DFT results

HSE06-D3(BJ)//r²SCAN+rVV10 predicts that bis(tert-butylimido)bis(dimethylamido)molybdenum adsorbed on methyl-functionalized amorphous SiO2 (model of SiOCH) with 2.8 Si-CH3/nm² and 1.4 OH/nm² (simulation cell cross-section 1.45 nm²) (remark: not checked against measurements; one patch of a glass that a learned potential made; the slab may have a lower form) has an energy of molecular adsorption, with negative values meaning bound of -1.15 eV.
ωB97M-V//r²SCAN+rVV10 gives (cyclopentadienyl)tris(dimethylamido)hafnium adsorbed on a full inhibitor layer of acetylacetone (enol) (bound by Hacac + NH2* → C5H7O2* + NH3; 3.4 per nm²), less one molecule per cell, on amorphous Si3N4 surface with 4.3 NH2 nm⁻² and 4.3 NH nm⁻² (simulation cell cross-section 1.16 nm²) (remark: not checked against measurements; one patch of a glass that a learned potential made; the slab has a lower form) an energy of molecular adsorption, with negative values meaning bound of -1.06 eV.
ωB97M-V//r²SCAN+rVV10 predicts that (cyclopentadienyl)tris(dimethylamido)hafnium adsorbed on a full inhibitor layer of 3-hexyne (bound by hexyne + H* → C6H11*; 2.5 per nm²), less one molecule per cell, on a-HfO2 (6.7 OH/nm²) (simulation cell cross-section 1.19 nm²) (remark: not checked against measurements; one patch of a glass that a learned potential made) has an energy of molecular adsorption, with negative values meaning bound of -1.23 eV.
r²SCAN+rVV10 gives tetrakis(dimethylamido)hafnium adsorbed on a full inhibitor layer of trimethoxy(propyl)silane (bound by Si(nPr)(OMe)3 + H* → SiC5H13O2* + CH4O; 2.3 per nm²), less one molecule per cell, on monoclinic ZrO2(-111), hydroxylated (4.5 bridging OH per nm²) (simulation cell cross-section 1.33 nm²) (remark: not checked against measurements) an energy of molecular adsorption, with negative values meaning bound of -2.36 eV.
HSE06-D3(BJ)//r²SCAN+rVV10 gives Mo(CO)6 adsorbed on a full inhibitor layer of pyridine (bound by pyridine → pyridine*; 0.9 per nm²) on a-Al2O3 (7.2 OH/nm²) (simulation cell cross-section 1.11 nm²) (remark: not checked against measurements; one patch of a glass that a learned potential made; the slab has a lower form) an energy of molecular adsorption, with negative values meaning bound of -0.99 eV.
r²SCAN+rVV10 gives bis(tert-butylimido)bis(dimethylamido)molybdenum adsorbed on a full inhibitor layer of butanethiol (bound by BuSH → C4H9S* + ½ H2; 5.9 per nm²) on Mo(110) (clean surface) (simulation cell cross-section 1.54 nm²) (remark: not checked against measurements) an energy of molecular adsorption, with negative values meaning bound of -0.67 eV.
r²SCAN+rVV10 gives MoCl5 adsorbed on a full inhibitor layer of ethanethiol (bound by EtSH → C2H5S* + ½ H2; 6.1 per nm²), less one molecule per cell, on bare W(110) (1.48 nm² cell) (remark: not checked against measurements; the inhibitors move aside, over an unknown barrier) an energy of molecular adsorption, with negative values meaning bound of -4.37 eV.
r²SCAN+rVV10 predicts that butanal adsorbed on amorphous WO3 with 4.1 × 10¹⁴ OH/cm² (model of W native oxide) (simulation cell cross-section 1.46 nm²) (remark: not checked against measurements; one patch of a glass that a learned potential made) has an energy of molecular adsorption, with negative values meaning bound of -1.08 eV.
optB88-vdW//r²SCAN+rVV10 gives HfCl4 adsorbed on a full inhibitor layer of iodoethane (bound by EtI → C2H5* + I*; 2.7 per nm²) on Cu(111) (clean surface) (simulation cell cross-section 1.48 nm²) (remark: not checked against measurements; the inhibitors move aside, over an unknown barrier) an energy of molecular adsorption, with negative values meaning bound of -0.51 eV.
r²SCAN+rVV10 predicts that HfI4 adsorbed on a full inhibitor layer of butylphosphonic acid (bound by BuPO3H2 → PC4H10O3* + ½ H2; 5.7 per nm²), less one molecule per cell, on Ru(0001) (clean surface) (simulation cell cross-section 1.57 nm²) (remark: not checked against measurements; the reference layer relaxed to a lower form) has an energy of molecular adsorption, with negative values meaning bound of -0.50 eV.
HSE06-D3(BJ)//r²SCAN+rVV10 predicts that H2 adsorbed on a full inhibitor layer of aniline (bound by aniline + OH* → C6H6N* + H2O; 3.9 per nm²) on a-Ta2O5 (4.7 OH/nm²) (simulation cell cross-section 1.27 nm²) (remark: r2SCAN+rVV10 missed its lab check on layers' densities and losses; one patch of a glass that a learned potential made; the slab has a lower form) has an energy of molecular adsorption, with negative values meaning bound of -0.08 eV.
rev-vdW-DF2//r²SCAN+rVV10 predicts that tetrakis(dimethylamido)zirconium adsorbed on bare Co(0001) (0.84 nm² cell) (remark: this method missed its lab check on desorption; crowded by its periodic images) has an energy of molecular adsorption, with negative values meaning bound of -2.36 eV.
r²SCAN+rVV10 predicts that MoO2Cl2 adsorbed on AlN(0001), with NH2 on three in four of the top Al atoms and NH3 on the rest (1.00 nm² cell) (remark: not checked against measurements; includes a surface proton's move; the polar slab has an unscreened field) has an energy of molecular adsorption, with negative values meaning bound of -0.87 eV.
rev-vdW-DF2//r²SCAN+rVV10 predicts that HfCl4 adsorbed on a full inhibitor layer of aniline (bound by aniline → C6H6N* + H*; 4.5 per nm²), less one molecule per cell, on clean C54-TiSi2(001) (simulation cell cross-section 1.57 nm²) (remark: not checked against measurements; the slab has a lower form) has an energy of molecular adsorption, with negative values meaning bound of -0.65 eV.
HSE06-D3(BJ)//r²SCAN+rVV10 predicts that H2 adsorbed on a full inhibitor layer of aniline (bound by aniline + OH* → C6H6N* + H2O; 3.6 per nm²) on wurtzite CoO(0001) with 5.7 bridging OH per nm² (a model of cobalt's native oxide) (1.40 nm² cell) (remark: r2SCAN+rVV10 missed its lab check on layers' densities and losses; includes a rearrangement of the surface; the reference surface relaxed to a lower form) has an energy of molecular adsorption, with negative values meaning bound of -0.10 eV.